Simulation summary

Q: What does r²SCAN give for W3Mo (I4/mmm)?
A: The density of states at the Fermi level with spin-orbit coupling is 0.38 per eV per atom.

Q: What does r²SCAN give for La5RhSn2 (Pbam)?
A: The density of states at the Fermi level with spin-orbit coupling is 0.87 per eV per atom.

Q: What does r²SCAN give for Ti4Nb2C3Sb3 (C2/c)?
A: The density of states at the Fermi level with spin-orbit coupling is 0.52 per eV per atom.

Q: What does r²SCAN give for Y8CTe4S3 (R-3m)?
A: The density of states at the Fermi level with spin-orbit coupling is 0.34 per eV per atom.

Q: What does r²SCAN give for LaPt2 (Cmcm)?
A: The density of states at the Fermi level with spin-orbit coupling is 0.42 per eV per atom and the cohesive energy E_c including the spin-orbit interaction is 5.81 eV per atom.

Q: What does r²SCAN give for Mg2Ni2PtZn5 (P4/mbm)?
A: The density of states at the Fermi level with spin-orbit coupling is 0.30 per eV per atom and the cohesive energy E_c including the spin-orbit interaction is 2.80 eV per atom.

Q: What does r²SCAN give for Cs3Pa2O5F2 (I4/mmm)?
A: The density of states at the Fermi level with spin-orbit coupling is 0.90 per eV per atom.

Q: What does r²SCAN give for YSc2Pt (Immm)?
A: The density of states at the Fermi level with spin-orbit coupling is 1.07 per eV per atom and the cohesive energy E_c including the spin-orbit interaction is 4.99 eV per atom.

Task: estimate the r²SCAN result for NbCo4Pt (F-43m).
Answer: density of states at the Fermi level with spin-orbit coupling 0.98 per eV per atom and cohesive energy E_c including the spin-orbit interaction 5.21 eV per atom

Q: What does r²SCAN give for La2AuZn16 (R3m)?
A: The density of states at the Fermi level with spin-orbit coupling is 0.27 per eV per atom.

Q: What does r²SCAN+rVV10 give for K3YTh2S6 (C2/m)?
A: The density of states at the Fermi level with spin-orbit coupling is 0.53 per eV per atom.

Task: estimate the r²SCAN result for Y2PtAu3 (Pmm2).
Answer: density of states at the Fermi level with spin-orbit coupling 0.64 per eV per atom

Q: What does r²SCAN give for SrCuAu4Sn2 (R-3m)?
A: The density of states at the Fermi level with spin-orbit coupling is 0.28 per eV per atom.

Q: What does r²SCAN give for TiFePt3 (C2/c)?
A: The density of states at the Fermi level with spin-orbit coupling is 0.67 per eV per atom and the cohesive energy E_c including the spin-orbit interaction is 5.60 eV per atom.

Task: estimate the r²SCAN result for Ca4Ag3Sn (Pmm2).
Answer: density of states at the Fermi level with spin-orbit coupling 0.50 per eV per atom

Task: estimate the r²SCAN+rVV10 result for Y4Bi2PTe (P2/m).
Answer: density of states at the Fermi level with spin-orbit coupling 0.28 per eV per atom

Task: estimate the r²SCAN result for YScPdAu (Amm2).
Answer: density of states at the Fermi level with spin-orbit coupling 0.57 per eV per atom

Q: What does r²SCAN give for Co2PdPt3 (P-3m1)?
A: The density of states at the Fermi level with spin-orbit coupling is 0.83 per eV per atom.

Task: estimate the r²SCAN result for Hf2Cr3Fe (C2/m).
Answer: density of states at the Fermi level with spin-orbit coupling 0.58 per eV per atom and cohesive energy E_c including the spin-orbit interaction 4.48 eV per atom

Task: estimate the r²SCAN result for ScMgCuAu (F-43m).
Answer: density of states at the Fermi level with spin-orbit coupling 0.52 per eV per atom

Task: estimate the r²SCAN+rVV10 result for LaSnSe (P4/nmm).
Answer: density of states at the Fermi level with spin-orbit coupling 0.51 per eV per atom

Q: What does r²SCAN+rVV10 give for Sr3Pt2Bi4 (C2/m)?
A: The density of states at the Fermi level with spin-orbit coupling is 0.34 per eV per atom.

Task: estimate the r²SCAN+rVV10 result for Sn3As2Se6 (P-3).
Answer: density of states at the Fermi level with spin-orbit coupling 0.018 per eV per atom

Q: What does r²SCAN give for HfZr2Pt9 (P4/mmm)?
A: The density of states at the Fermi level with spin-orbit coupling is 0.06 per eV per atom and the cohesive energy E_c including the spin-orbit interaction is 6.38 eV per atom.

Q: What does r²SCAN give for Sr2Ir4GeSb3 (P-4m2)?
A: The density of states at the Fermi level with spin-orbit coupling is 0.40 per eV per atom.

Q: What does r²SCAN give for Nb4FeBi2 (I4/mcm)?
A: The density of states at the Fermi level with spin-orbit coupling is 0.43 per eV per atom.

Task: estimate the r²SCAN result for Hf3Fe2Ni (P4/mmm).
Answer: density of states at the Fermi level with spin-orbit coupling 0.51 per eV per atom and cohesive energy E_c including the spin-orbit interaction 5.55 eV per atom

Q: What does r²SCAN give for Ba2Au4Sn3Bi (P-4m2)?
A: The density of states at the Fermi level with spin-orbit coupling is 0.45 per eV per atom.

Q: What does r²SCAN give for W2Fe3P (P63/mmc)?
A: The density of states at the Fermi level with spin-orbit coupling is 0.42 per eV per atom and the cohesive energy E_c including the spin-orbit interaction is 5.49 eV per atom.

Q: What does r²SCAN give for Ce2Ir3Be (R-3m)?
A: The density of states at the Fermi level with spin-orbit coupling is 0.96 per eV per atom.

Task: estimate the r²SCAN result for MgHf3Ru2 (P4/mmm).
Answer: density of states at the Fermi level with spin-orbit coupling 0.20 per eV per atom and cohesive energy E_c including the spin-orbit interaction 5.82 eV per atom

Task: estimate the r²SCAN result for La2SbO2 (I4/mmm).
Answer: density of states at the Fermi level with spin-orbit coupling 0.17 per eV per atom